Q: What does r²SCAN give for YPd7P2 (space group I4/mmm)?
A: The resistivity times mean free path along worst axis is 28.9 ×10⁻¹⁶ Ω m².

Q: What does r²SCAN give for MgZr2In2 (space group P4/mbm)?
A: The resistivity times mean free path along worst axis is 38.6 ×10⁻¹⁶ Ω m².